{"compound": "Zr at the Σ3 (112)[1-10] symmetric tilt grain boundary in fcc Al", "system": "one solute atom per 0.78 nm²", "method": "PBEsol", "remark": "the same calculation in r2SCAN missed its lab check; may depend on the cell's size", "E_seg at the most favorable segregation site, relative to a substitutional site in bulk Al (negative if bound) [eV]": -0.48}
{"compound": "HfO2(-111) (monoclinic, fluorinated surface, 18.3 F/nm²)", "system": "reaction Hf(OCH3)3* + F* + Si(CH3)3(OCH3)(g) → Hf(OCH3)4* + SiF(CH3)3(g) at a top Hf atom (originally bonded to 6 F; already out on the surface, 6.3 Å from its lattice site), in a rebuilt form of the surface, 1.31 nm² cell", "method": "rev-vdW-DF2//r²SCAN+rVV10", "remark": "not checked against measurements; includes a rearrangement of the surface; the surface has many rebuilt forms, and lower ones may exist; the surface is metastable, as it has a lower form", "ΔE_rxn for the ligand-uptake step [eV]": -0.27}
{"compound": "zinc blende Si0.5Ge0.5", "system": "P_Ge–O_i, an ordered alloy, charge +1, Cs symmetry, local vibrational mode: the 4th highest of 7", "method": "r2SCAN", "fractional contribution to the mode kinetic energy from a Ge neighbour 1.80 Å away from the O of the defect": 0.04, "angle of the mode eigenvector to a ⟨100⟩ axis at the defect's phosphorus atom [deg]": 10}
{"compound": "otherwise H-terminated Si(110)", "system": "gain peak (mostly the Si-H stretch of SiH bonded to Ge) in the infrared difference spectrum (after less before, reacting groups only, field normal to the surface, 20 cm-1 line width) of the step SiH2Cl* → SiH* + HCl(g) (at two bonded surface atoms (Ge-SiH2Cl and Ge-H)), 1.3 nm² cell", "method": "r²SCAN+rVV10", "remark": "not checked against measurements; the product may have lower forms", "infrared intensity per cell of a single line as high as the gain peak [km/mol]": 6.6}
{"compound": "deposition of iridium on Ir(100) by thermal ALD cycles of Ir(CF3COCHCOCF3)(CO)2/O3", "system": "doses: 10 Pa for 2 s then 100 Pa for 10 s, with 5 s purges, hfac: hexafluoroacetylacetonate", "method": "a mean-field microkinetic model on optB88-vdW//rev-vdW-DF2 (worse than guessing on published processes)", "remark": "this model missed its lab check; the model has no sink for the precursor's carbon, so any that stays limits growth; etching, with solid IrO2 favoured; that may be false, as this functional puts deposition too far uphill; the outcome rests on a by-product's vapour pressure, which is very unsure; etching may be this functional's error", "net Ir gain per ALD cycle at a substrate temperature of 400 °C [atoms/nm²]": -2.1}
{"compound": "NbC", "space_group": "Fm-3m", "system": "Cl trapped at a vacancy of Nb, Cl next to 5 Nb and 9 C, host C displaced off the lattice sites, including the vacancy's formation, Cl taken from Cl2 gas, removed Nb referred to the pure element", "method": "r²SCAN+rVV10 on rescaled r²SCAN geometries", "remark": "not checked against measurements; the defect's cell may have distorted, which slightly raises its energy", "heat of solution without zero-point correction [eV]": 6.04, "heat of solution with the ZPE correction calculated in r2SCAN [eV]": 6.08}
{"compound": "α-cristobalite SiO2(101) with 4.9 single silanols per nm²", "system": "reaction O-AlEt2* + N2H4 → O-AlEt(NHNH2)* + C2H6 (co-reactant's ligand exchange; following O-H* + AlEt3 → O-AlEt2* + C2H6; the grafted Al is bonded to one O and one OH of the surface), 1.63 nm² cell", "method": "transition-state theory on r²SCAN+rVV10", "remark": "this method missed its lab check on barriers", "log10 k for the surface reaction of the adsorbed reactant (k in s⁻¹, 100 °C)": 3.9, "log10 k for the surface reaction of the adsorbed reactant (k in s⁻¹, 200 °C)": 5.7, "log10 k for the surface reaction of the adsorbed reactant (k in s⁻¹, 300 °C)": 6.9, "log10 k for the surface reaction of the adsorbed reactant (k in s⁻¹, 400 °C)": 7.7}
{"compound": "aqueous cleavage of the Si-O bond of Si(C2H5)(CH3)2-OSiH3 (a cluster model of a silylated oxide or low-k film) by water", "system": "3 further explicit waters, in pure water, direct path with no adduct", "method": "ωB97M-V/C-PCM//B3LYP-D4", "remark": "this method missed its lab check", "Gibbs free energy barrier at 25 °C (largest rise from the reactants or any preceding minimum) [kJ mol⁻¹]": 157.9, "log10 k (Eyring, per bond, k in s⁻¹, 25 °C, pure water)": -14.9}
{"compound": "aqueous etching of the Hf-O bond in a Hf(OH)3-OY(OH)2(H2O) cluster modelling doped or mixed HfO2 by HF assisted by H3O⁺", "system": "3 further explicit waters, etchant at 1 mol/L, its parts already together, a path on which the metal first binds the new group", "method": "ωB97M-V/C-PCM//B3LYP-D4", "remark": "this method missed its lab check; includes the metal's uptake of water; the metal may hold too few waters; forms with a further bridge, which can be much lower, were left out", "ΔG of the reactant complex vs. separated reactants (25 °C) [kJ mol⁻¹]": -251.3, "ΔGPC relative to isolated reactants (T = 25 °C) [kJ mol⁻¹]": -277.0}
{"compound": "amorphous Ga-Zn oxide (Ga:Zn = 1:2)", "system": "O atom (bonded to 1 Ga and 3 Zn; 3.85 Å from the defect) at an O vacancy (charge +2; the missing O was bonded to 1 Ga and 3 Zn; nearest metals Zn at 2.1 Å, Ga at 2.3 Å, Zn at 2.5 Å, Zn at 2.7 Å and Zn at 2.9 Å)", "method": "HSE06 on r²SCAN geometries", "remark": "such values missed their lab check; a learned potential made the glass; includes a lasting rearrangement of the glass; the sign means little, as η is near 1", "¹⁷O QCC (C_Q) [MHz]": 3.16}
{"compound": "Al3N4Y", "space_group": "Cm", "system": "Rh_Y center, an ordered alloy", "method": "r²SCAN with HSE06 band edges", "remark": "such peaks were too low in GaN", "emission peak energy for radiative hole capture in charge state 0 [eV]": 1.42}
{"compound": "thermal ALD of CuAl2 on Al/Cu-terminated θ-CuAl2(101) from Cu(hfac)(cod), then AlCl3, then H2", "system": "doses: 10 Pa for 2 s then 100 Pa for 10 s then 100 Pa for 10 s, with 5 s purges, cod: 1,5-cyclooctadiene, hfac: hexafluoroacetylacetonate", "method": "a mean-field microkinetic model on optB88-vdW//rev-vdW-DF2 (worse than guessing on published processes)", "remark": "this model missed its lab check; the precursor already loosens a ligand as it lands; the model has no sink for the precursor's carbon, so any that stays limits growth; saturation is unsure, as dense layers rebuild the surface; no growth of CuAl2, with solid C favoured; that may be false, as this functional puts deposition too far uphill; not yet steady", "net Al gain per ALD cycle at a substrate temperature of 200 °C [atoms/nm²]": -0.088, "net Cu gain per ALD cycle at a substrate temperature of 200 °C [atoms/nm²]": -0.011}